| Compound | Case | Method | Remark | ¹¹⁹Sn isotropic hyperfine parameter [MHz] | Anisotropic ¹¹⁹Sn hyperfine coupling constant b (A∥ = a + 2b) [MHz] |
|---|---|---|---|---|---|
| tetragonal rutile SnO$_{2}$ | Y atom occupying a Sn lattice site, charge +1, spin 1, about C2v symmetry, nucleus: Sn with 6 O at 2.04 to 2.09 Å, 3.66 Å from the atom with the most spin, mean of 4 alike | DFT-HSE06 | the isotropic part lacks core polarization | 9.42 | -0.58 |